First-principles data

formula & case & theory & remark & depth of the projectile at t = 50.8 fs [Å] & depth of the projectile at t = 58.3 fs [Å] & depth of the projectile at t = 68.8 fs [Å] & depth of the projectile at t = 87.8 fs [Å] & depth of the projectile at t = 175.2 fs [Å] & depth of the projectile at t = 259.2 fs [Å] \\
\hline
Si(100)-(2×1), with one F on each dimer atom & one impact of a neutral 5 eV F atom, incident along the normal, on a line that passes 1.31 Å from Si 2.5 Å below the top and 0.63 Å from Si 3.9 Å below the top, slab at 0 K, depths below the host's highest atom, negative above it & r2SCAN molecular dynamics & one trajectory, not a mean & 0.31 & 0.93 & 1.73 & 2.61 & 3.54 & 3.44 \\